Computed values

compound, symmetry, theory, atomic volume [Å^3/atom]
PuPtGeH, P-6m2, r2SCAN meta-GGA, 16.0
V2Fe5SiB2, P4/mbm, r2SCAN meta-GGA, 9.7
Al2S3, C2/m, r2SCAN meta-GGA, 18.0
CrCoIr2, Cmcm, r2SCAN meta-GGA, 13.1